Simulation summary

formula & space group & case & method & remark & result \\
\hline
trigonal SbS & P-3m1 & (0001)-plane biaxial strain: +1% & PET-OMat-S+D3(BJ) (machine-learned potential) & - & strain-induced change in total energy 1.193 meV atom⁻¹; mean in-plane normal stress in the tension-positive convention 0.755 GPa \\
Cd4HgTe2Se3 & Cm & +3% biaxial strain in the (100) plane, other dimensions held & Stillinger-Weber (force field) & - & strain-induced change in total energy 18.49 meV atom⁻¹; mean in-plane normal stress in the tension-positive convention 3.104 GPa \\
Ni4SiGe3 & Pm & +3% biaxial strain in the (010) plane, other dimensions held & LDA & doubtful & strain-induced change in total energy 24.89 meV atom⁻¹ \\
tetragonal ordered Ga$_{0.2}$In$_{0.8}$As$_{0.4}$Sb$_{0.6}$ & I-4m2 & +1% uniaxial deformation along [100] & PBEsol & - & strain-induced change in total energy 0.540 meV atom⁻¹; longitudinal stress in uniaxial tension (+) or compression (−) 0.596 GPa \\
D019 Ti3In & P63/mmc & +1% biaxial strain in the (0001) plane, other dimensions held & PET-OMat-S (machine-learned potential) & - & strain-induced change in total energy 2.682 meV atom⁻¹; mean in-plane normal stress in the tension-positive convention 2.300 GPa \\
Hf5Bi4 & I4/m & +1.6% biaxial strain in the (001) plane, other dimensions held & MACE-MPA-0 (machine-learned potential) & - & strain-induced change in total energy 5.145 meV atom⁻¹; mean in-plane normal stress in the tension-positive convention 1.884 GPa \\
monoclinic Ti$_4$Mo$_3$ intermetallic & C2/m & +3% equibiaxial strain in (100), other strain components zero & r2SCAN & - & strain-induced change in total energy 28.26 meV atom⁻¹; mean in-plane normal stress in the tension-positive convention 9.442 GPa \\
tetragonal Fe$_5$Pt$_4$Ni intermetallic & P4/mmm & uniaxial strain ∥ [001]: +1.5%, transverse dimensions constant & EAM (force field) & - & strain-induced change in total energy 1.712 meV atom⁻¹; longitudinal stress in uniaxial tension (+) or compression (−) 2.926 GPa \\
trigonal ordered Mg$_{0.375}$Hg$_{0.125}$Zn$_{0.5}$Se & P3m1 & -3% equibiaxial strain in (0001), other strain components zero & PET-MAD-S 1.6 (machine-learned potential) & - & strain-induced change in total energy 17.99 meV atom⁻¹; mean in-plane normal stress in the tension-positive convention -4.095 GPa \\
tetragonal manganese nitride (MnN) & I4/mmm & (001)-plane biaxial strain: -1% & PET-OMat-S (machine-learned potential) & - & strain-induced change in total energy 2.408 meV atom⁻¹; mean in-plane normal stress in the tension-positive convention -4.856 GPa \\
trigonal Zr$_2$HfS$_2$Se$_4$ & P3m1 & (0001)-plane biaxial strain: -0.75% & rVV10 & - & strain-induced change in total energy 1.265 meV atom⁻¹; mean in-plane normal stress in the tension-positive convention -1.056 GPa \\
cubic perovskite SrSiO$_3$ & - & (001)-plane biaxial strain: -0.5% & r2SCAN & - & strain-induced change in total energy 0.654 meV atom⁻¹; mean in-plane normal stress in the tension-positive convention -1.865 GPa \\
L12 FePt$_3$ & - & +1.6% equibiaxial strain in (001), other strain components zero & SevenNet-0 (machine-learned potential) & not the ground state & strain-induced change in total energy 11.99 meV atom⁻¹; mean in-plane normal stress in the tension-positive convention 7.814 GPa \\
trigonal ordered In$_{0.25}$Al$_{0.75}$Sb$_{0.625}$As$_{0.375}$ & P3m1 & -1.5% equibiaxial strain in (0001), other strain components zero & PET-OMAD-S (machine-learned potential) & - & strain-induced change in total energy 5.086 meV atom⁻¹; mean in-plane normal stress in the tension-positive convention -2.001 GPa \\
orthorhombic CH$_3$Cl$_3$Sn & Pnma & +2.4% shear, axes [001] and [010] & PET-MAD-S 1.6+D3(BJ) (machine-learned potential) & - & strain-induced change in total energy 0.070 meV atom⁻¹; shear component of the stress tensor 0.070 GPa \\
tetragonal Cu$_2$CdGeSe$_4$ & - & (001)-plane biaxial strain: -1% & PET-OMat-S (machine-learned potential) & - & strain-induced change in total energy 0.980 meV atom⁻¹; mean in-plane normal stress in the tension-positive convention -0.659 GPa \\
Cs2UO4 & Cmmm & +3% uniaxial strain along [100], other dimensions held & SG4 & - & strain-induced change in total energy 2.114 meV atom⁻¹; longitudinal stress in uniaxial tension (+) or compression (−) 1.032 GPa \\
monoclinic NbW$_4$Mo$_2$ intermetallic & Cm & (001)-plane biaxial strain: +3% & SevenNet-0 (machine-learned potential) & - & strain-induced change in total energy 14.67 meV atom⁻¹; mean in-plane normal stress in the tension-positive convention 4.737 GPa \\
tetragonal hafnium telluride (Hf$_5$Te$_4$) & I4/m & +3% shear, axes [001] and [100] & PET-OMAD-S (machine-learned potential) & - & strain-induced change in total energy 3.681 meV atom⁻¹; shear component of the stress tensor 1.677 GPa \\
rhombohedral ordered Hg$_{0.5}$Cd$_{0.5}$S$_{0.5}$Te$_{0.5}$ & R3m & (0001)-plane biaxial strain: +2% & SG4 & - & strain-induced change in total energy 5.064 meV atom⁻¹; mean in-plane normal stress in the tension-positive convention 1.411 GPa \\
cubic MoFe$_4$Au intermetallic & F-43m & (001)-plane biaxial strain: +1% & EAM (force field) & - & strain-induced change in total energy 2.342 meV atom⁻¹; mean in-plane normal stress in the tension-positive convention 2.820 GPa \\
orthorhombic Zn$_4$InPbSi$_2$As$_8$ & Amm2 & -1% uniaxial deformation along [010] & SevenNet-l3i5 (machine-learned potential) & - & strain-induced change in total energy 0.429 meV atom⁻¹; longitudinal stress in uniaxial tension (+) or compression (−) -0.559 GPa \\
cubic tungsten sulfide (WS$_3$) & Pm-3m & +1% uniaxial deformation along [111] & GFN1-xTB (tight binding) & doubtful: the k-mesh, or the interpolation on it, may be too coarse & strain-induced change in total energy 0.606 meV atom⁻¹; longitudinal stress in uniaxial tension (+) or compression (−) 0.746 GPa \\
monoclinic Ti$_6$C$_3$S$_2$ & C2/m & +2% equibiaxial strain in (100), other strain components zero & MACE-MPA-0 (machine-learned potential) & - & strain-induced change in total energy 9.706 meV atom⁻¹; mean in-plane normal stress in the tension-positive convention 5.615 GPa \\
CaNb2S6 & C2/m & -3% uniaxial strain along [100], other dimensions held & PET-OMat-S (machine-learned potential) & - & strain-induced change in total energy 5.217 meV atom⁻¹; longitudinal stress in uniaxial tension (+) or compression (−) -2.143 GPa \\
orthorhombic Sc$_2$ZrNiCu$_2$Al$_3$ & Amm2 & (100)-plane biaxial strain: +2.25% & r²SCAN+rVV10 & doubtful & strain-induced change in total energy 3.348 meV atom⁻¹ \\
trigonal ordered Mg$_2$Sn$_{0.5}$Si$_{0.5}$O$_4$ & P3m1 & +1% uniaxial deformation along [1-100] & rigid-ion Morse (force field) & - & strain-induced change in total energy -0.405 meV atom⁻¹; longitudinal stress in uniaxial tension (+) or compression (−) -0.833 GPa \\
orthorhombic Cu$_5$AuSn$_2$ intermetallic & Amm2 & (001)-plane biaxial strain: -2.25% & SevenNet-l3i5 (machine-learned potential) & - & strain-induced change in total energy 2.778 meV atom⁻¹; mean in-plane normal stress in the tension-positive convention -0.995 GPa \\
Pt3SSe3Te2 & Cm & +2% biaxial strain in the (001) plane, other dimensions held & PET-OMat-S (machine-learned potential) & doubtful: it relaxed to a cell whose proportions differ from the given one's by over 8% & strain-induced change in total energy 9.772 meV atom⁻¹; mean in-plane normal stress in the tension-positive convention 3.255 GPa \\
orthorhombic Fe$_3$PtNi$_2$ intermetallic & Cmmm & +2.4% shear, axes [001] and [100] & EAM (force field) & - & strain-induced change in total energy 1.876 meV atom⁻¹; shear component of the stress tensor 2.174 GPa \\
Ni2Ge & P4/nmm & -2% biaxial strain in the (001) plane & PBEsol & - & strain-induced change in total energy 8.964 meV atom⁻¹; mean in-plane normal stress in the tension-positive convention -6.085 GPa \\
rhombohedral PdNi$_5$Te$_6$Se$_2$ & R3m & (0001)-plane biaxial strain: -1% & SevenNet-0 (machine-learned potential) & - & strain-induced change in total energy 0.686 meV atom⁻¹; mean in-plane normal stress in the tension-positive convention -0.491 GPa \\